DFT results

Ca2Ga4Ir3Pt (space group No. 115)
functional: r2SCAN
mean Bader charge on calcium atoms: 1.46 e
mean Bader charge on iridium atoms: -1.31 e
mean Bader charge on platinum atoms: -0.97 e
mean Bader charge on gallium atoms: 0.50 e

NiO6RhSr2 (space group No. 225)
functional: r2SCAN+U
mean Bader charge on strontium atoms: 1.65 e
mean Bader charge on nickel atoms: 1.44 e
mean Bader charge on rhodium atoms: 1.98 e
mean Bader charge on oxygen atoms: -1.12 e

IrMoRhRu (space group No. 47)
functional: r2SCAN
mean Bader charge on molybdenum atoms: 1.06 e
mean Bader charge on ruthenium atoms: -0.08 e
mean Bader charge on rhodium atoms: -0.32 e
mean Bader charge on iridium atoms: -0.66 e

La6Ru2RhAu (space group R3)
functional: r2SCAN
mean Bader charge on lanthanum atoms: 1.12 e
mean Bader charge on ruthenium atoms: -1.76 e
mean Bader charge on rhodium atoms: -1.73 e
mean Bader charge on gold atoms: -1.50 e

Cu5MnNi6 (space group No. 10)
functional: r2SCAN
mean Bader charge on manganese atoms: 0.68 e
mean Bader charge on nickel atoms: -0.11 e
mean Bader charge on copper atoms: 0.00 e

Rb3Y3HfSe8 (space group R-3m)
functional: r2SCAN+rVV10
mean Bader charge on rubidium atoms: 0.80 e
mean Bader charge on yttrium atoms: 1.97 e
mean Bader charge on hafnium atoms: 2.15 e
mean Bader charge on selenium atoms: -1.31 e

MnPdZn2 (space group No. 139)
functional: r2SCAN
mean Bader charge on manganese atoms: 0.69 e
mean Bader charge on palladium atoms: -0.85 e
mean Bader charge on zinc atoms: 0.08 e

Ag4Au4Sn (space group I4/mmm)
functional: r2SCAN
mean Bader charge on silver atoms: 0.13 e
mean Bader charge on gold atoms: -0.27 e
mean Bader charge on tin atoms: 0.57 e